Computed values

L11 NiCu in R-3m by LDA (VWN) => mean Fermi velocity 3.576 10⁵ m/s